Formula & Symmetry & System & Functional & Remark & Result \\
\hline
RbLi2BiBr3Cl3 & P1 & - & r2SCAN & - & formation energy per atom -1.7 eV/atom \\
CaAlF$_6$ (calcium aluminum fluoride) & #225 & - & HSEsol & - & lowest optical phonon frequency at Γ (imaginary shown as negative) 51.03 cm-1 \\
LaAgMo$_2$O$_8$ (silver lanthanum molybdate) & #82 & - & SevenNet-l3i5 (machine-learned potential) & without LO-TO splitting & highest optical phonon frequency at Γ 826 cm-1 \\
Pt-Al compound Pt$_2$Al$_3$ & #139 & in the unit cell of Ru$_2$Al$_3$ & HSEsol & - & calculated energy gap 0.0 eV \\
Nb-W compound Nb$_3$W$_5$ & #5 & - & r2SCAN & - & density of states within about 0.2 eV of the Fermi energy 0.463 states/eV per atom \\
Zn$_2$ZrN$_2$ (zinc zirconium nitride) & #164 & in the unit cell of Mg$_2$ZrN$_2$ & SG4 & - & calculated energy gap 0.0 eV \\
W-Ir-Cu compound WIrCu & #129 & - & r2SCAN & - & cell volume per atom 14 Å^3/atom \\
Ga4 S2 Se1 Te1 & #160 & - & r2SCAN+D3(BJ) & - & m$_h$* (harmonic average over directions) 0.271 mₑ \\
Cu$_3$AuI$_4$ (copper gold iodide) & #215 & - & B3LYP & doubtful: it includes the strain energy of another functional's geometry & E$_{mix}$ (ref. CuI and AuI, both F-43m) 5.164 meV/atom \\
SnZnS$_2$ (tin zinc sulfide) & #160 & - & r2SCAN+rVV10 & - & conduction-band effective mass 0.49 mₑ \\
Sn4SiGe3 & P3m1 & - & LDA & - & density of states within about 0.2 eV of the Fermi energy 0.043 states/eV per atom \\
C1 Ge2 Si5 & #156 & sheared by +1.5% between the [11-20] and [1-100] axes & PBEsol & - & density of states within about 0.2 eV of the Fermi energy 0.093 states/eV per atom; strain energy per atom 0.658 meV/atom; shearing stress (τ) 0.804 GPa \\
ordered MgS$_{0.2}$Te$_{0.8}$ & #119 & - & PBEsol+D3(BJ) & - & elastic stiffness constant C$_{13}$ 39.05 GPa; elastic stiffness constant C$_{33}$ 41.11 GPa; elastic stiffness constant C$_{44}$ 17.45 GPa; Hill-averaged Poisson ratio 0.377; longitudinal wave speed c$_L$ in a polycrystal 3.965 km s⁻¹; transverse wave speed c$_T$ in a polycrystalline solid 1.760 km s⁻¹ \\
Ca1 H1 O2 V1 & #123 & - & SevenNet-l3i5 (machine-learned potential) & not the ground state; doubtful: it relaxed to a cell whose proportions differ from the given one's by over 8%; without LO-TO splitting & highest optical phonon frequency at Γ 1994 cm-1 \\
Lu-Pd-Ag compound Lu$_2$PdAg & #123 & - & HSE03 & - & cell volume per atom 22 Å^3/atom \\
Pd3AuInSn & P3m1 & - & r2SCAN & - & cell volume per atom 17 Å^3/atom \\
BaCa$_2$Si$_6$ (barium calcium silicide) & #148 & - & PET-OMAD-S (machine-learned potential) & - & formation energy per atom -0.4 eV/atom \\
Cu2BiAlOSe3 & P1 & - & LDA & - & cell volume per atom 20 Å^3/atom \\
Ir$_4$Ga$_3$Ge (iridium gallium germanide) & #123 & - & HSE06 & - & formation energy per atom -0.4 eV/atom \\
Sc4Au3In & R-3m & -1% biaxial strain in the (10-10) plane & HSE06 & - & cell volume per atom 20 Å^3/atom \\
Ga2 Mg1 S1 Se2 Te1 & #1 & - & r2SCAN+D3(BJ)-ATM & - & mean electronic dielectric constant ε$_∞$ 6.039; direction-averaged n(0) 2.458 \\
Hf-Zr-Cu compound HfZr$_2$Cu & #123 & (001) in-plane biaxial strain of -0.8% & HSE06 & - & lowest optical phonon frequency at Γ (imaginary shown as negative) 99.11 cm-1 \\
Li$_2$MnSnSe$_4$ (lithium manganese tin selenide) & #82 & (001) in-plane biaxial strain of +1.5% & SevenNet-l3i5 (machine-learned potential) & - & cell volume per atom 26 Å^3/atom \\
Na3TeF & Pm-3m & - & HSE06 & without LO-TO splitting & highest optical phonon frequency at Γ 232 cm-1 \\